Computed values

Crystal; Space group; System; Theory; Remark; Result
RuCoIrTi; F-43m; -; MACE-MPA-0 (machine-learned potential); -; lowest optical phonon at the zone centre (negative if imaginary) -31.84 cm⁻¹
CBr3F3Ge; C2/m; -; SevenNet-l3i5+D3(BJ) (machine-learned potential); -; lowest optical phonon at the zone centre (negative if imaginary) 10.57 cm⁻¹
C2H9N11O8; C2/c; at a pressure of 2 GPa; r2SCAN+D3(BJ); -; lowest optical phonon at the zone centre (negative if imaginary) 47.26 cm⁻¹
Hf2AlC MAX phase; P63/mmc; -; hybrid DFT (HSE06); -; lowest optical phonon at the zone centre (negative if imaginary) 54.30 cm⁻¹
CuAu-type copper indium sulfide; -; -; PET-OMat-S (machine-learned potential); -; lowest optical phonon at the zone centre (negative if imaginary) 63.89 cm⁻¹
Al5Mn2Cr; I4/mmm; -; SevenNet-l3i5 (machine-learned potential); -; lowest optical phonon at the zone centre (negative if imaginary) 121.5 cm⁻¹
Eu3Sn2Se2Te3; C2/m; -; MACE-MPA-0 (machine-learned potential); -; lowest optical phonon at the zone centre (negative if imaginary) 44.54 cm⁻¹
ReW8; I4/mmm; -; DFT (PBEsol); -; lowest optical phonon at the zone centre (negative if imaginary) 117.9 cm⁻¹
C4H7I2NS2; Cc; +2.4% uniaxial strain along [010]; DFT (r2SCAN); -; "lowest optical phonon at the zone centre (negative if imaginary) 24.03 cm⁻¹; mean electronic relative permittivity 3.567; long-wavelength refractive index (mean over directions) 1.889"
Ni2Co3Si5; P4/mmm; -; PET-OMat-S (machine-learned potential); -; lowest optical phonon at the zone centre (negative if imaginary) 65.68 cm⁻¹
C10H14O4Pt; P-1; at a pressure of 2 GPa; r2SCAN+D3(BJ); -; lowest optical phonon at the zone centre (negative if imaginary) 53.69 cm⁻¹
V3WO8; P2/m; -; PET-OMat-S (machine-learned potential); doubtful: it relaxed to a cell whose proportions differ from the given one's by over 8%; lowest optical phonon at the zone centre (negative if imaginary) -610.2 cm⁻¹